Computed values

Compound & Space group & Functional & Result \\
\hline
Sc12Co6Zn & Im-3 & r²SCAN & spin-wave bandwidth 313 meV \\
V6WRu5 intermetallic & Cmmm & r²SCAN & spin-wave bandwidth 498 meV; spin wave stiffness parameter Dsw 1950 meV Å²; exchange stiffness 14 pJ/m \\